{"compound": "HgZnS2", "space_group": "P2", "system": "+1.2% uniaxial strain along [001]", "method": "DFT (PBEsol)", "orientationally averaged effective hole mass (harmonic average) [m_e]": 0.715, "strain-induced change in total energy [meV atom⁻¹]": 0.596, "σ (uniaxial, tension positive) [GPa]": 0.843}
{"compound": "AlNbCo6", "space_group": "P4/mmm", "method": "DFT-LDA", "a-axis lattice constant [angstrom]": 3.542, "lattice parameter c [angstrom]": 6.894, "crystal density [g/cc]": 9.089, "nearest-neighbor distance averaged over all atoms [angstrom]": 2.447}
{"compound": "Co2PtNi", "space_group": "Cmmm", "system": "-0.75% uniaxial strain along [001]", "method": "vdW-DF-C09", "density of states N(E) averaged over approximately E_F ± 0.2 eV [states/eV per atom]": 1.108, "average v_F [10⁵ m/s]": 3.236, "spin polarisation in the vicinity of the Fermi level [%]": -65.95, "largest local spin magnetic moment μ_spin [μB]": 1.628}
{"compound": "WC2SiO8", "space_group": "Pm", "method": "PET-OMat-S (machine-learned potential)", "volume per atom [Å³ per atom]": 12}